With r²SCAN, we obtain for a substitutional As impurity at the Si site (site 2 of 5) in CSi₅ (P3m1) (substitution level 1/20) (remark: doubtful: it includes the strain energy of another functional's geometry) a ΔE_sub of 0.17 eV.

With PET-OMAD-S (machine-learned potential), we obtain for a substitutional Pd dopant in fcc platinum (substitution level 1/27) a ΔE_sub of -0.15 eV.

With GGA-PBE, we obtain for P substituting for Si (site 4 of 6) in Ge2Si3 (Cm) (1 in 18) a ΔE_sub of 0.42 eV.

Calculations on a substitutional Te impurity at the Bi site (site 3 of 4) in Bi₄I₃Br (Cm) (substitution level 1/12) with PBE+D3(BJ) (remark: doubtful) yield a ΔE_sub of 1.05 eV.

Calculations on a substitutional Zn impurity at the Al site in AlNaSi (P4/nmm) (+0.75% (001) epitaxial strain, dopant fraction 1/8) with GGA-PBEsol yield a ΔE_sub of 0.26 eV.

With GGA-PBEsol, we obtain for Cd substituting for Cu in Pt3CuAl4 (R3) (1 in 4) a ΔE_sub of 1.24 eV.

Calculations on Zr substituting for Nb in HfNbC2 (R-3m) (1 in 7) with AM05 (remark: doubtful: it includes the strain energy of another functional's geometry) yield a ΔE_sub of -0.62 eV.

With LDA, we obtain for a substitutional S impurity at the Bi site (site 2 of 2) in Bi₃Ga₄Sb (I4mm) (substitution level 1/12) (remark: doubtful: it includes the strain energy of another functional's geometry) a ΔE_sub of -0.95 eV.

With PET-OMat-S (machine-learned potential), we obtain for Ga substituting for Ge in thortveitite-type In2Ge2O7 (C2/m) (1 in 6) a ΔE_sub of 1.36 eV.

Calculations on a substitutional P impurity at the Se site in Mg₄SSeTe₂ (Pm) (substitution level 1/4) with PBE+D3(BJ) (remark: doubtful: it includes the strain energy of another functional's geometry) yield a ΔE_sub of 2.73 eV.

Calculations on a substitutional Zr impurity at the Hf site (site 1 of 2) in Hf₂Si₃C₅ (P3m1) (substitution level 1/8) with r²SCAN (remark: doubtful) yield a ΔE_sub of 0.31 eV.

Calculations on a substitutional Ge impurity at the P site in aluminum monophosphide (Imm2) (+0.8% (110) epitaxial strain, dopant fraction 1/16) with GGA-PBE yield a ΔE_sub of 2.42 eV.

With PET-OMAD-S (machine-learned potential), we obtain for a substitutional Sb impurity at the Te site (next to 3 W) in WNbSe₃Te (Pm) (substitution level 1/4) (remark: doubtful: it includes the strain energy of another functional's geometry) a ΔE_sub of 0.77 eV.

With optB86b-vdW, we obtain for a substitutional Ga impurity at the Si site (site 2 of 4) in GeSi₄C₅ (P3m1) (substitution level 1/16) (remark: doubtful: it includes the strain energy of another functional's geometry) a ΔE_sub of 2.29 eV.

Calculations on a substitutional Sb impurity at the Sn site (site 3 of 5) in Sn₅Ge₄Si (Cm) (substitution level 1/15) with r²SCAN yield a ΔE_sub of 0.33 eV.

With GGA-PBE, we obtain for S substituting for N (site 4 of 4) in alpha-Si3N4 (P31c) (1 in 16) (remark: doubtful) a ΔE_sub of 4.78 eV.

Calculations on a substitutional Sb impurity at the Si site (site 2 of 3) in Ti₂Zr₂Si₃Ge (P1) (substitution level 1/12) with GGA-PBEsol yield a ΔE_sub of 1.41 eV.

With GGA-PBE, we obtain for a substitutional W impurity at the Mo site in MoNbS₂Se₂ (P3m1) (substitution level 1/4) (remark: doubtful: it includes the strain energy of another functional's geometry) a ΔE_sub of 0.24 eV.

With GGA-PBE, we obtain for Zn substituting for Al (site 3 of 3) in ZrAl3 (C2/m) (1 in 24) a ΔE_sub of 0.20 eV.

Calculations on C substituting for P in InB2P2As (I-4m2) (1 in 10) with WC (remark: doubtful: it includes the strain energy of another functional's geometry) yield a ΔE_sub of 1.40 eV.

Calculations on a substitutional Pb impurity at the Zr site in rocksalt zirconium(III) nitride (substitution level 1/16) with PET-OMat-S (machine-learned potential) yield a ΔE_sub of 6.63 eV.

Calculations on a substitutional N impurity at the Ge site in Si₄GeC₃ (P4̄3m) (substitution level 1/4) with GGA-PBE yield a ΔE_sub of -4.39 eV.

Calculations on As substituting for Si in CaGeSi (Cm) (1 in 12) with PET-MAD-S 1.6 (machine-learned potential) yield a ΔE_sub of -0.55 eV.

With GGA-PBEsol, we obtain for a substitutional Ti impurity at the Y site in rocksalt yttrium monoantimonide (Fm3̄m) (substitution level 1/16) a ΔE_sub of 2.17 eV.

With PET-MAD-S 1.6 (machine-learned potential), we obtain for a substitutional Ta impurity at the La site (5-fold site) in BiLa₂ (I4/mmm) (substitution level 1/20) a ΔE_sub of 4.50 eV.

Calculations on a substitutional Te impurity at the As site (next to 4 In) in AlIn₅P₄As₂ (P3m1) (substitution level 1/8) with GGA-PBEsol (remark: doubtful) yield a ΔE_sub of 0.56 eV.

With r²SCAN, we obtain for a substitutional Hg impurity at the Ga site (site 1 of 2) in GaInAs₂ (Amm2) (substitution level 1/8) (remark: doubtful: it includes the strain energy of another functional's geometry) a ΔE_sub of 1.68 eV.

Calculations on a substitutional B impurity at the C site (site 2 of 2) in hafnium(IV) carbide (P6₃mc) (substitution level 1/16) with GGA-PBE (remark: doubtful) yield a ΔE_sub of 2.43 eV.

With PET-MAD-S 1.6 (machine-learned potential), we obtain for Al substituting for Sn in SnGe2SiO8 (C2/m) (1 in 4) a ΔE_sub of -2.79 eV.

Calculations on Sb substituting for Zn (site 1 of 4) in CdZn4SSe4 (Cm) (1 in 12) with LDA (remark: doubtful: it includes the strain energy of another functional's geometry) yield a ΔE_sub of 2.41 eV.

With PBE+D3(BJ), we obtain for a substitutional As impurity at the S site (next to 3 Mo) in MoW₃S₂Se₆ (P3m1) (substitution level 1/6) a ΔE_sub of 1.85 eV.

Calculations on S substituting for As in K2Mg2SbAs (C2/c) (1 in 4) with GGA-PBEsol (remark: doubtful) yield a ΔE_sub of -0.16 eV.